DFT results

Compound  Symmetry  Case  Theory  Remark  Result
strontium copper nitride (Sr<sub>5</sub>Cu<sub>2</sub>N<sub>4</sub>)  P4/ncc, no. 130  -  DFT-r2SCAN  -  bulk modulus B<sub>0</sub> 57 GPa
ordered Mg<sub>0.5</sub>Zn<sub>0.5</sub>S  P-4m2, no. 115  (100) surface plane  r2SCAN+rVV10  from the mean of two faces 0.7 eV apart  semilocal EA 3.34 eV; depth of the valence band maximum below the vacuum level in semilocal DFT 6.56 eV